Calculated properties

When a substitutional Al impurity at the Y site (Al_{Y}) in C-type Y2O3 (site 8a, first coordination shell 6 × O, average site–O distance 2.28 Å) is calculated with r2SCAN (remark: this charge state isn't settled; may be far off, from a poor partition), the Bader charge of the Al atom (defect charge +3) is 2.56 e. We ran r²SCAN+rVV10 on a top Al atom (originally bonded to 3 F and 3 O) carrying 2 N2H4 on fluorinated alpha-Al2O3(0001), 10.2 F/nm² (1.37 nm² cell of a rebuilt version of the surface) (remark: a state may be metastable; the surface has many rebuilt forms, and lower ones may exist) and found that its Bader charge of the Al atom is 2.58 e, its total Bader charge of the ligands is 0.09 e, its outward displacement of the Al atom is 0.09 Å, its length of the Al atom's shortest bond to the surface is 1.77 Å and its number of the Al atom's remaining bonds to the surface is 4.